BaTcSi (P4/nmm, #129) by PBE → formation energy -0.30 eV/atom
arsenic triiodide (P-3, #147) by r2SCAN+D4 → formation energy -0.20 eV/atom [experimental value: AsI3 (R-3): formation enthalpy -13.6 kcal/mol, or -0.147 eV/atom (298 K)]
CsPbScSe3 (Cmcm, #63) by r2SCAN+rVV10 → magnetic moment 0.00 μB/atom
Mn2WSi (Fm-3m, #225) by HSE06 → theoretical band gap 0.00 eV
LaMnSbN (P4/nmm, #129) by r2SCAN+rVV10 → magnetic moment 0.00 μB/atom
SrGe(BO3)2 (R-3, #148) by PBE → formation energy -2.37 eV/atom
LuSeF (I4/mmm, #139) by r2SCAN → magnetic moment 0.00 μB/atom
Na3Fe5O9 (P21, #4) by r2SCAN+U → magnetic moment 0.00 μB/atom
PuCrH9 (P-6m2, #187) by r2SCAN → volume 6.9 Å³/atom
padmaite (BiPdSe) by PBE → formation energy -0.37 eV/atom
LaIr4B4 (P42/nmc, #137) by PBE → density 14.03 g/cm³, energy above competing phases 112 meV/atom, cohesive energy 6.97 eV/atom, states at Fermi level 0.41 per eV per atom
ordered MnCr2Te3.5Se0.5 (R3m, #160) by r2SCAN → largest atomic moment 4.26 μB, magnetisation 0.69 T, size of the spin polarisation at Fermi level 100 %, lead of parallel spins over the best other order 18 meV per magnetic atom